Q: What does rev-vdW-DF2 give for SiH<sub>2</sub>I<sub>2</sub>* → SiH<sub>2</sub>I* + I* on Cl-precovered Co/Si-terminated CoSi(100) (8.5 Cl/nm²) (surface cell area 1.17 nm²) (remark: the saddle has no imaginary mode on a rigid slab; the surface itself rearranges; the layer rearranges into a higher form than its reference, and a lower one may exist; the barrier may be too low, as DFT didn't follow the whole path)?
A: The I-Si bond length in the transition state (breaking bond) is 3.31 Å, the net charge on the adsorbate at the saddle point (Bader partitioning) is 0.18 e and the ZPE correction to E<sub>a</sub>,fwd is 0.01 eV.